Calculated properties

According to HSE06 ΔSCF on r²SCAN+rVV10 geometries, an O atom (in C5HF6O2; bonded to C, and to Zn of the surface) of reacted hexafluoroacetylacetone (enol) (split into C5HF6O2 (on Zn) and H (on O)) on ZnO(101̄0) (wurtzite), hydroxylated, with 3.0 terminal OH/nm², 3.0 bridging OH/nm² and 3.0 H₂O/nm² (0.75 nm⁻² coverage) (remark: its lab check passed, but had no case like this; other products may be lower) has an O 1s core ionization energy (relative to the vacuum level of the surface with no adsorbate, calibrated using one experimental peak) of 536.62 eV and a binding energy offset of the oxygen 1s photoemission peak from the substrate's own peak of 1.67 eV.
At the DD-PBE0 on HSE06 geometries level, Si on C's site next to Ti on Si's site in 4H-SiC (P63mc) (4H polytype, charge -1, spin 1/2, on the quasi-cubic site of C and the quasi-cubic site of Si, about Cs symmetry, nucleus: Si with 4 C at 1.83 to 1.95 Å and 1 Ti at 2.64 Å, 2.64 Å from the atom with the most spin, mean of 2 alike) shows an atomic spin population (Voronoi partitioning) of 0.034 electrons.
According to r²SCAN+rVV10, SiF4 adsorbed on fluorinated bixbyite Y2O3(111), with 3.1 bridging F per nm² (coverage 0.52 per nm², intact) (remark: not checked against measurements) has a binding energy to the surface (negative if bound) of -2.23 eV.
At the rev-vdW-DF2 level, Ta at the CSL interface of Rh(111) with two graphene layers (a single solute atom per 0.81 nm², 13:16 in-plane cell ratio, misoriented by 13.9°, graphene strained -1.6%/-1.6%) (remark: the same calculation in r2SCAN missed its lab check; an idealized interface, with no sites tried inside the graphene) shows a Rice-Wang strengthening energy per solute atom (negative if embrittling) with the solute on the graphene fracture surface of 9.23 eV.